Computed values

Rh7Co (space group #225), neutral Co_Rh (next to 2 Co and 10 Rh), 32 atoms/cell | HSE06 (remark: not the ground state) | N(E) within ~0.4 eV of E_F: 0.713 states/eV per atom | spin polarization near E_F: -2.57 % | maximum site-projected spin moment: 2.537 μ_B
Ti2NiB2 (space group #127) | HISS | N(E) within ~0.4 eV of E_F: 0.272 states/eV per atom
Zr3Ti3NbN7 (space group #8) | HISS | N(E) within ~0.4 eV of E_F: 0.306 states/eV per atom
Sc5Si3 (space group #193), In_Sc (8-fold site), substituted fraction x = 1/30 | HSE06 | N(E) within ~0.4 eV of E_F: 0.429 states/eV per atom